Formula  System  Functional  Remark  Result
reaction Ru(CH2CHCHCH2)(PhEt)* → Ru(CH2CHCHCH2)* + PhEt* on Ru(10-15)  PhEt: ethylbenzene  harmonic transition-state theory on r2SCAN+rVV10//rev-vdW-DF2  the same calculation in rev-vdW-DF2 missed its lab check on barriers; the path may rise further; only an estimate, as no saddle converged  base-10 logarithm of the forward reaction rate constant in s⁻¹ at 200 °C 11.3; base-10 logarithm of the forward reaction rate constant in s⁻¹ at 300 °C 11.4; base-10 logarithm of the forward reaction rate constant in s⁻¹ at 400 °C 11.6; log10 of the reverse rate constant in s⁻¹ at 300 °C, per site at unit coverages -3.8; log10 γ at 300 °C, γ = reaction probability per gas-surface collision 0.0
the reaction NH2N* → NH2* + N* on Mo(321)  -  harmonic transition-state theory on rev-vdW-DF2  this method missed its lab check on barriers  base-10 logarithm of the forward reaction rate constant in s⁻¹ at 200 °C 8.8; base-10 logarithm of the forward reaction rate constant in s⁻¹ at 300 °C 9.6; base-10 logarithm of the forward reaction rate constant in s⁻¹ at 400 °C 10.2; log10 of the reverse rate constant in s⁻¹ at 300 °C, per site at unit coverages -11.8